Simulation summary

| compound | system | functional | remark | result |
|---|---|---|---|---|
| amorphous Si3N4 with 4.3 F and 4.3 NH per nm² | etch step (*N)3SiF + HF(g) → (*N)2SiF2 + *NH (HF breaking the Si-N back bond), at the Si that starts bonded to F at 1.58, N at 1.73, N at 1.77 and N at 1.80 Å, whose 1.80 Å bond breaks, 1.16 nm² cell | r2SCAN+rVV10 | one patch of a glass that a learned potential made; one site of one small amorphous model; the surface is metastable, as it has a lower form | highest occupied level of the slab (before the step, relative to vacuum) -6.24 eV; lowest unoccupied level of the slab (before the step, relative to vacuum) -2.20 eV; change in the cell's outward dipole (at the transition state, from the surface before the step) -0.19 e Å; Hirshfeld charge of the reacting N atom (at the transition state) -0.30 e |
| Ge(111) with a single fluorine atom chemisorbed on each first-layer germanium atom | etch step (*Ge)2GeF2 + HF(g) → (*Ge)GeF3 + *GeH (HF breaking the Ge-Ge back bond; once the site has reacted with 1 F2), 1.25 nm² cell | r2SCAN+rVV10 | an adsorbed atom starts beneath the surface; its k-points omit Γ, so the gap may be too wide | highest occupied level of the slab (before the step, relative to vacuum) -7.59 eV; lowest unoccupied level of the slab (before the step, relative to vacuum) -6.09 eV |
| Si(100)-(2×1):H with one H per dimer atom | inhibitor layer of butylphosphonic acid (bound by BuPO3H2 + H* → PC4H10O3* + H2), 1.18 nm² cell, 0.8 molecules per nm² | r2SCAN+rVV10 | this layer may not form | highest occupied level of the slab (relative to vacuum) -4.82 eV; lowest unoccupied level of the slab (relative to vacuum) -3.18 eV |
| a-SiO₂ surface at a coverage of 4.1 Si-CH₃ nm⁻² | etch step (*O)3Si(CH3) + HF(g) + H2O(g) → (*O)2SiF(CH3) + *OH + H2O(g) (HF breaking the Si-O back bond, with H2O as the proton's relay), at the Si that starts bonded to O at 1.62, O at 1.64, O at 1.67 and C at 1.85 Å, whose 1.62 Å bond breaks, 1.45 nm² cell | r2SCAN+rVV10 | may include the release of crowding strain; one patch of a glass that a learned potential made; one site of one small amorphous model | highest occupied level of the slab (after the step, with any gaseous product gone, relative to vacuum) -6.86 eV; lowest unoccupied level of the slab (after the step, with any gaseous product gone, relative to vacuum) -1.13 eV; change in the cell's outward dipole (after the step, with any gaseous product gone, from the surface before the step) 0.04 e Å |
| bare GaN(10-10) | etch step *NH + HF(g) → F (on 1 Ga) + *NH-H (HF splitting its H-F bond; once the site has reacted with 1 HF), 0.99 nm² cell | r2SCAN+rVV10 | - | highest occupied level of the slab (before the step, relative to vacuum) -6.35 eV; lowest unoccupied level of the slab (before the step, relative to vacuum) -4.37 eV; change in the cell's outward dipole (at the transition state, from the surface before the step) -0.08 e Å |
| H-covered AlN(000-1) | reaction GaH(g) → GaH* (adsorption of a growth species), H on three top atoms in four, 1.00 nm² cell | r2SCAN+rVV10 | its k-points omit Γ, so the gap may be too wide | highest occupied level of the slab (before adsorption, relative to vacuum) -4.28 eV; lowest unoccupied level of the slab (before adsorption, relative to vacuum) -0.70 eV; highest occupied level of the slab (with the molecule adsorbed, relative to vacuum) -4.49 eV; lowest unoccupied level of the slab (with the molecule adsorbed, relative to vacuum) -2.31 eV |
| OH-terminated amorphous HfO₂ (6.7 OH nm⁻²) | full inhibitor layer of 1,2,4-triazole (bound by triazole + OH* → C2H2N3* + H2O), 1.19 nm² cell, 4.2 molecules per nm² | r2SCAN+rVV10 | one patch of a glass that a learned potential made | highest occupied level of the slab (relative to vacuum) -6.97 eV; lowest unoccupied level of the slab (relative to vacuum) -2.91 eV |